According to HSE, the (Mg(Si) + Na(i)) complex in α-quartz silica (charge 0, spin 1/2, about C1 symmetry, nucleus: Na with 6 O at 2.19 to 2.46 Å, part of the defect, 2.46 Å from the atom with the most spin) (remark: the isotropic part lacks core polarization) has a principal ²³Na hyperfine value (smallest in size) of -1.44 MHz, a principal ²³Na hyperfine value (middle in size) of -2.99 MHz and a principal ²³Na hyperfine value (largest in size) of -3.59 MHz.